Simulation summary

crystal; system; theory; remark; result
2×1-reconstructed silicon (100) surface with each dimer capped by one OH and one H, every OH at the same end along the row; reaction O-H* + AlCl3 → O-AlCl2* + HCl (first ligand exchange), 1.18 nm² surface cell; HSE06-D3(BJ)//r2SCAN+rVV10 with a CCSD(T) cluster correction; not checked against measurements; "ΔE_ads of the pre-reaction complex (negative when bound) -2.05 eV; reaction energy from separated reactants to separated products -1.24 eV; ΔE_rxn from separated reactants to products still adsorbed on the surface -1.68 eV; ΔE for desorption of the volatile product 0.44 eV"
amorphous SiO2 surface with an OH density of 4.1 nm⁻²; etch step (*O)3Si(OH) + FNO(g) → (*O)3SiF + OH(NO)(g) (FNO replacing OH), initial d(Si–O) = 1.59, 1.61, 1.64, 1.65 Å at one Si site, 1.45 nm² supercell; ωB97M-V//r2SCAN+rVV10 with a CCSD(T) cluster correction; "not checked against measurements; one patch of a glass that a learned potential made; one site of one small amorphous model; the surface is metastable, as it has a lower form"; "ΔE_ads before reaction (negative if bound) -0.46 eV; reaction energy from the separated reactants to the separated products -0.61 eV; reaction energy to the adsorbed products, referenced to the separated reactants, excluding desorption -0.78 eV; desorption energy of the gaseous reaction product 0.17 eV"